DFT results

Hf6PdSb2 [P-62m] / DFT-r2SCAN / mean atoms-in-molecules (AIM) charge on Hf 1.00 e / mean atoms-in-molecules (AIM) charge on Pd -2.32 e / mean atoms-in-molecules (AIM) charge on Sb -1.84 e
TaCrAl intermetallic [Imma] / DFT-r2SCAN / mean atoms-in-molecules (AIM) charge on Ta 0.33 e / mean atoms-in-molecules (AIM) charge on Cr -1.14 e / mean atoms-in-molecules (AIM) charge on Al 0.82 e
KCu$_{6}$P$_{2}$ (potassium copper phosphide) [P4/mmm] / DFT-r2SCAN / mean atoms-in-molecules (AIM) charge on K 0.80 e / mean atoms-in-molecules (AIM) charge on Cu 0.12 e / mean atoms-in-molecules (AIM) charge on P -0.75 e
PbY$_{2}$At$_{2}$ [R-3m] / r²SCAN+rVV10 / mean atoms-in-molecules (AIM) charge on Y 1.73 e / mean atoms-in-molecules (AIM) charge on Pb -2.05 e / mean atoms-in-molecules (AIM) charge on At -0.71 e
Sr$_{6}$InGa intermetallic [I4/mmm] / DFT-r2SCAN / mean atoms-in-molecules (AIM) charge on Sr 0.66 e / mean atoms-in-molecules (AIM) charge on In -2.04 e / mean atoms-in-molecules (AIM) charge on Ga -1.90 e
Cr$_{3}$FeRh$_{4}$ intermetallic [I4/mmm] / DFT-r2SCAN / mean atoms-in-molecules (AIM) charge on Cr 0.84 e / mean atoms-in-molecules (AIM) charge on Fe 0.50 e / mean atoms-in-molecules (AIM) charge on Rh -0.76 e
ZrZn$_{11}$Al intermetallic [C2/m] / DFT-r2SCAN / mean atoms-in-molecules (AIM) charge on Zr 1.41 e / mean atoms-in-molecules (AIM) charge on Zn -0.23 e / mean atoms-in-molecules (AIM) charge on Al 1.11 e
YMn₂Ge₂ [No. 139] / DFT-r2SCAN / mean atoms-in-molecules (AIM) charge on Y 1.71 e / mean atoms-in-molecules (AIM) charge on Mn 0.39 e / mean atoms-in-molecules (AIM) charge on Ge -1.24 e